Calculated properties

- rhombohedral Mg4PtSi2 [R-3m], (11-20) facet, slab thickness = 8.8 Å: HISS workfunction 3.99 eV
- gadolinium tritelluride, sheet: r2SCAN workfunction 4.97 eV
- tetragonal Rh8Co [I4/mmm], (100) facet, slab thickness = 8.0 Å: PBEsol (remark: not the ground state) workfunction 4.57 eV
- Pt4In [I4/m], (100) surface, 6.3 Å film: r²SCAN+SOC workfunction 5.00 eV
- monoclinic Cu5Ge [C2/m], (100) facet, slab thickness = 11.4 Å: r2SCAN workfunction 4.20 eV
- TiMnIrZn, (110) film, ~8 Å thick, outermost Ti replaced by Hf: PBEsol workfunction 4.48 eV
- tetragonal Y3Zn2Ga [P4/mmm], (110) facet, slab thickness = 9.9 Å: HSE06 workfunction 3.64 eV
- orthorhombic Y2Ge5 [Pmmn], (100) facet, slab thickness = 3.9 Å: r2SCAN workfunction 4.22 eV
- orthorhombic ScIrAl2 [Cmcm], (001) facet, slab thickness = 3.5 Å: r2SCAN workfunction 3.59 eV
- In3Se [R-3m], (10-10) surface, 4.5 Å film: r²SCAN+D3(BJ) (remark: doubtful) workfunction 4.25 eV
- tetragonal NbRh [P4/mmm], (101) facet, slab thickness = 4.6 Å: PBEsol (remark: doubtful: the cells may differ in a second way, such as a distortion that only some of them made, so their differences needn't come from the stated change) workfunction 4.71 eV
- orthorhombic Ag3GaAl2 [Pmmn], (010) facet, slab thickness = 13.1 Å: PBEsol workfunction 4.16 eV